Simulation summary

Formula, Space group, Theory, Result
Na4La3CeS8, "R-3m, #166", r²SCAN+rVV10, rms displacement along one axis at 0 K (Na) 0.074 Å; rms displacement along one axis at 0 K (La) 0.037 Å; rms displacement along one axis at 0 K (Ce) 0.037 Å; rms displacement along one axis at 0 K (S) 0.054 Å
Ba(SCN)2, C2/c, r2SCAN, rms displacement along one axis at 0 K (Ba) 0.044 Å; rms displacement along one axis at 0 K (C) 0.071 Å; rms displacement along one axis at 0 K (N) 0.080 Å; rms displacement along one axis at 0 K (S) 0.079 Å
silicon ditelluride, "Ibam, #72", r²SCAN+rVV10, rms displacement along one axis at 0 K (Si) 0.054 Å; rms displacement along one axis at 0 K (Te) 0.048 Å
Cs2NaMn(CN)6, "P21/c, #14", r2SCAN, rms displacement along one axis at 0 K (Cs) 0.057 Å; rms displacement along one axis at 0 K (Na) 0.070 Å; rms displacement along one axis at 0 K (Mn) 0.048 Å; rms displacement along one axis at 0 K (C) 0.073 Å; rms displacement along one axis at 0 K (N) 0.090 Å
Pr2O2(CN2), "P-3m1, #164", r2SCAN, rms displacement along one axis at 0 K (Pr) 0.032 Å; rms displacement along one axis at 0 K (C) 0.059 Å; rms displacement along one axis at 0 K (O) 0.055 Å; rms displacement along one axis at 0 K (N) 0.066 Å
B2 ZrRu, -, r2SCAN, rms displacement along one axis at 0 K (Zr) 0.034 Å; rms displacement along one axis at 0 K (Ru) 0.033 Å
CoCrS3, "P21/m, #11", r2SCAN, rms displacement along one axis at 0 K (Co) 0.037 Å; rms displacement along one axis at 0 K (Cr) 0.043 Å; rms displacement along one axis at 0 K (S) 0.047 Å
monoclinic GaTe, C2/m, r²SCAN+rVV10, rms displacement along one axis at 0 K (Ga) 0.047 Å; rms displacement along one axis at 0 K (Te) 0.041 Å
GeSi, "P-6m2, #187", r2SCAN, rms displacement along one axis at 0 K (Ge) 0.040 Å; rms displacement along one axis at 0 K (Si) 0.048 Å
CaRu2O6, "P-31m, #162", r2SCAN, rms displacement along one axis at 0 K (Ca) 0.050 Å; rms displacement along one axis at 0 K (Ru) 0.033 Å; rms displacement along one axis at 0 K (O) 0.056 Å
Y2SiO5, Pnma, r2SCAN, rms displacement along one axis at 0 K (Y) 0.035 Å; rms displacement along one axis at 0 K (Si) 0.046 Å; rms displacement along one axis at 0 K (O) 0.054 Å
half-Heusler MgPdSb, -, r2SCAN, rms displacement along one axis at 0 K (Mg) 0.060 Å; rms displacement along one axis at 0 K (Pd) 0.040 Å; rms displacement along one axis at 0 K (Sb) 0.036 Å
La6UO12, R-3, r2SCAN, rms displacement along one axis at 0 K (La) 0.032 Å; rms displacement along one axis at 0 K (U) 0.025 Å; rms displacement along one axis at 0 K (O) 0.060 Å
Ba5Bi2O10, Cc, r2SCAN, rms displacement along one axis at 0 K (Ba) 0.041 Å; rms displacement along one axis at 0 K (Bi) 0.029 Å; rms displacement along one axis at 0 K (O) 0.067 Å
Mg14CdZnO16, "Pmmm, #47", r2SCAN, rms displacement along one axis at 0 K (Mg) 0.048 Å; rms displacement along one axis at 0 K (Cd) 0.032 Å; rms displacement along one axis at 0 K (Zn) 0.039 Å; rms displacement along one axis at 0 K (O) 0.052 Å
hexagonal praseodymium trihydroxide, -, r2SCAN, rms displacement along one axis at 0 K (Pr) 0.033 Å; rms displacement along one axis at 0 K (O) 0.064 Å; rms displacement along one axis at 0 K (H) 0.159 Å